{"compound": "In2PtSc", "space_group": "No. 63", "method": "r2SCAN", "remark": "metallic, and in good metals electrons carry most of the heat", "K/G": 3.24, "longitudinal sound velocity vL [km/s]": 4.03, "transverse sound velocity [km/s]": 1.89, "average sound velocity [km/s]": 2.12, "Debye temperature (ΘD) [K]": 230, "minimum lattice thermal conductivity [W/mK]": 0.58}
{"compound": "SnAgCs2Br5", "space_group": "No. 36", "method": "r2SCAN+rVV10", "formation enthalpy [eV per atom]": -1.29}
{"compound": "AlGaZn2La", "space_group": "No. 44", "method": "r2SCAN", "stiffness matrix element C11 [GPa]": 146, "stiffness matrix element C12 [GPa]": 31.5, "stiffness matrix element C13 [GPa]": 64.5, "stiffness matrix element C22 [GPa]": 145, "stiffness matrix element C23 [GPa]": 58.1, "stiffness matrix element C33 [GPa]": 123}
{"compound": "BaGa2Si2", "space_group": "Pnma", "method": "r2SCAN", "N(EF) [per eV per atom]": 0.11}